First-principles data

rev-vdW-DF2 run on CH3CH2CH2CH2 adsorbed on Ru(10-11) (remark: this method missed its lab check) finished: formation energy (against CH4(g) and H2(g)) = 1.55 eV
optB88-vdW//rev-vdW-DF2 run on CH3CH/Mo(110) adsorption system (remark: the same calculation in rev-vdW-DF2 missed its lab check) finished: formation energy (against CH4(g) and H2(g)) = 0.84 eV
HSE06 (relaxed in HSE06) run on F on O's site in amorphous InGaZnO4 of low density (5.24 g/cm³), at an O site originally bonded to Ga at 1.80 Å, Ga at 1.87 Å, Zn at 1.95 Å, Fermi level at the conduction band minimum, against ½F2 and ½O2 (remark: a learned potential made the glass; not checked against measurements; one site in one model; the ion has left its site, so it's more like an interstitial near a neutral vacancy) finished: formation energy (charge -1) = 0.29 eV
r²SCAN+rVV10//rev-vdW-DF2 run on CH2C/Ir(211) adsorption system (remark: the same calculation in rev-vdW-DF2 missed its lab check) finished: formation energy (against CH4(g) and H2(g)) = 1.42 eV
r²SCAN+rVV10//rev-vdW-DF2 run on CHCHCCHCHCHC/Rh(111) adsorption system (remark: the same calculation in rev-vdW-DF2 missed its lab check; the slab's lower magnetic state isn't used) finished: formation energy (against CH4(g) and H2(g)) = 6.79 eV